Computed values

Calculations on Sn2Al in I4/mmm (fixed In2Al cell) with PBE (remark: doubtful: the k-mesh, or the interpolation on it, may be too coarse) yield a density of states within about 0.2 eV of the Fermi level of 0.570 states/eV per atom and a mean Fermi velocity of 10.91 10⁵ m/s.
Calculations on Sn2SiC in R3m with r²SCAN+rVV10 yield a density of states within about 0.2 eV of the Fermi level of 0.411 states/eV per atom and a mean Fermi velocity of 7.288 10⁵ m/s.